Calculated properties

Crystal, Theory, "ZPE correction to the energy of the transition state for passing through, relative to the free gas [eV]"
one Cl2 molecule on free-standing graphene with a six-atom hole (one ring) whose 6 rim atoms are replaced by N, r2SCAN+rVV10, 0.035